Calculated properties

Crystal & Space group & System & Theory & Remark & E_m along [100] [eV] & Upper-bound migration barrier for diffusion in the (010) plane [eV] & Upper bound on the migration barrier for three-dimensional diffusion [eV] & Energy of the highest solute–vacancy exchange transition state above the lowest-energy solute–vacancy pair [eV] \\
\hline
TiSi2 & Cmcm & osmium diffusing by the vacancy mechanism, Ti-site substitution plus Ti vacancy, a < c < b cell convention & optB86b-vdW on r2SCAN geometries & not checked against measurements; an upper bound; activation energies built on it missed their lab check & 4.15 & 4.72 & 6.28 & 3.67 \\